With r²SCAN, we obtain for Cu at the Σ3 (110) twist grain boundary in bcc Mo (substituting for Mo, 2.37 solute atoms per nm²) a shortest Cu-Mo contact of 2.66 angstrom, a Bader-analysis charge state of the copper solute (negative = electrons gained) of -0.43 e and an additional expansion perpendicular to the boundary plane vs. the clean boundary of -0.06 angstrom.